Simulation summary

tetragonal CsSnI2Cl (P4/mmm, #123) was studied in WC (remark: doubtful: it includes the strain energy of another functional's geometry), where its heat of formation equals -1.22 eV/atom. Within PBE+D3(BJ), a two-dimensional (2D) nanosheet of trigonal Pt2S2SeTe (P3m1, #156) (2-layer) (remark: doubtful) is found to have a WF of 5.26 eV. Ge substituting for Ga (next to 2 As and 2 P) in Ga4P3As (Amm2) (1 in 16) was studied in PET-MAD-S 1.6+D3(BJ) (machine-learned potential), where its energy of substitution equals 0.96 eV. Within DFT (LDA), the (110) surface of MoSi2-type Au2Al (I4/mmm) (9.4 Å film) is found to have a WF of 4.99 eV.